revPBE predicts that the point defect Pb_Nb in VNbCN (space group P3m1, no. 156) (25% Pb) has an electronic DOS in a window of about ±0.4 eV centered on the Fermi energy of 0.511 states/eV per atom.